DFT results

hybrid DFT (HSE06) run on ordered W₀.₅Mo₀.₅O₂ in P-1, #2 finished: theoretical direct band gap = 1.24 eV, calculated density = 8.51 g cm⁻³
PBE0 run on pyrochlore yttrium hafnate finished: theoretical direct band gap = 5.54 eV, theoretical band gap in the presence of spin-orbit coupling = 5.46 eV, calculated density = 7.53 g cm⁻³, formation energy with respect to competing phases = 38 meV per atom
hybrid DFT (HSE06) run on CrSiP₂ON₅ in Cm, #8 finished: theoretical direct band gap = 4.13 eV
hybrid DFT (HSE06) run on stannite CdCu₂SiTe₄ in I-42m, #121 finished: theoretical direct band gap = 1.28 eV
r2SCANh run on strontium metatantalate in P-31m, #162 finished: theoretical direct band gap = 5.85 eV, theoretical band gap in the presence of spin-orbit coupling = 5.81 eV, calculated density = 7.01 g cm⁻³, formation energy with respect to competing phases = 35 meV per atom; vs measured: SrTa2O6 (orthorhombic, Pnma): band gap = 4.4 eV; SrTa2O6 (phase not stated): band gap = 4.4 eV (powder)
hybrid DFT (HSE06) run on BeCO3 in P4122 finished: theoretical direct band gap = 8.24 eV
hybrid DFT (HSE06) run on MnLaSbO in P4/nmm, #129 finished: theoretical direct band gap = 1.44 eV
hybrid DFT (HSE06) run on SnAu₂CdSe₄ in C2/c, #15 finished: theoretical direct band gap = 0.55 eV
hybrid DFT (HSE06) run on KGaTe2 in C2/c finished: theoretical direct band gap = 2.11 eV
hybrid DFT (HSE06) run on Ca₂Sr₂BaGe₂N₆ in C2/m, #12 finished: theoretical direct band gap = 3.07 eV
hybrid DFT (HSE06) run on Cu₂Ge₂Te₃ in R-3m, #166 finished: theoretical direct band gap = 1.16 eV, theoretical band gap in the presence of spin-orbit coupling = 0.82 eV, calculated density = 6.62 g cm⁻³, formation energy with respect to competing phases = 98 meV per atom
hybrid DFT (HSE06) run on Sn₂BiPb₂PTe₄ in Cm, #8 finished: theoretical direct band gap = 0.45 eV